First-principles data

Q: What does HSE06+D3(BJ) give for In incorporated on the Zn sublattice in ZnSbI in C2/c (1 in every 10 substituted)?
A: The calculated widest gap near the Fermi level is 0.576 eV and the calculated gap between filled and empty levels is 0.000 eV.

Q: What does r2SCAN give for Pt incorporated on the Co sublattice in RuCoSrGe2 in I-4m2 (1 in every 5 substituted)?
A: The density of states within about 0.4 eV of the Fermi level is 0.446 states/eV per atom.

Q: What does vdW-DF-C09 give for the (100) surface plane of AgAu2 in Pnma (t_film = 8.7 Å) (remark: doubtful)?
A: The density of states within about 0.2 eV of the Fermi level is 0.293 states/eV per atom.

Task: estimate the r2SCAN result for neutral Sb on the Cd site in CdSb2 in I4_122 (supercell size: 24 atoms).
Answer: mean outward shift of the defect site's first shell of neighbours 0.118 Å and largest shift of a host atom 0.165 Å

Task: estimate the PBEsol result for Ca2BiO4 in I41/amd.
Answer: density of states within about 0.4 eV of the Fermi level 0.346 states/eV per atom

Task: estimate the r2SCAN+SOC result for Li incorporated on the Mg sublattice in AgMgBa in Pnma (1 in every 8 substituted) (remark: doubtful: it includes the strain energy of another functional's geometry).
Answer: substitution energy 0.05 eV

Task: estimate the r2SCAN result for Ni8Pt in I4/mmm (remark: without LO-TO splitting).
Answer: highest zone-center phonon frequency 278 cm-1

Q: What does HISS+SOC give for vanadium incorporated on the Ta sublattice in Ta2O5 in Pmmn (V doping level: 12.5%)?
A: The calculated widest gap near the Fermi level is 3.921 eV and the calculated gap between filled and empty levels is 3.921 eV.
Experimentally, undoped Ta2O5 (phase not stated) has a band gap of 4.2 eV (300 K).

Q: What does r2SCAN+rVV10 give for a two-dimensional structure of orthorhombic SiP2 in Pnma (1-layer-thick film)?
A: The electron affinity is 4.18 eV.

Q: What does SevenNet-l3i5 (machine-learned potential) give for Mn4Pt2CuAg in C222 (remark: not the ground state)?
A: The formation energy is -0.05 eV/atom.

Task: estimate the HSE06 result for the (010) surface plane of AuYSrSe3 in P2_1/m (t_film = 6.1 Å).
Answer: mean distance to the nearest neighbour 2.683 Å, distance between the film's outermost nuclei 5.279 Å and shortest distance between two atoms 2.490 Å

Q: What does LDA give for the (110) surface of MgZr4Zn in P4/mmm (6.6 Å film)?
A: The density of states within about 0.2 eV of the Fermi level is 1.182 states/eV per atom.

Q: What does HSE06 give for the (100) surface plane of GaZn2NO2 in Cmc2_1 (t_film = 4.8 Å)?
A: The ionization energy is 6.10 eV.

Task: estimate the r2SCAN result for the (001) surface plane of chi-Fe5C2 (t_film = 7.3 Å) (remark: doubtful).
Answer: work function 4.28 eV

Task: estimate the HSE06 result for PbSiC2 in Amm2.
Answer: calculated band gap 0.00 eV

Task: estimate the r2SCAN+D3(BJ) result for a sheet of HfSTe in P2/m (2 layers).
Answer: cleavage energy 0.35 J/m2